We ran LAK with a full core hole on r2SCAN geometries on an O atom (neighbours Ga at 1.87 Å (which has 4 O), Ga at 1.94 Å (5 O), Zn at 1.99 Å (4 O)) in InGaZnO₄ (amorphous, low density, 5.24 g/cm³) (pristine structure from quench run 2, 1 eV line broadening, absolute energy scale set by the measured peak of ZnO) (remark: not checked against measurements; a learned potential made the glass) and found that its O K-edge absorption intensity at the top of peak 1 of 4 (as a cross section) is 0.86 Mb, its O K-edge XAS peak cross-section (peak 2 of 4) is 0.76 Mb, its σ_peak (O K-edge XAS, peak 3 of 4) is 0.84 Mb and its oxygen K-edge X-ray absorption cross section at peak 4 of 4 is 0.40 Mb.
When gaseous AlCl2(OiPr) (name: dichloro(isopropoxo)aluminium) is calculated with ωB97M-V without VV10//ωB97X-D3(BJ), the electric dipole moment is 2.25 D.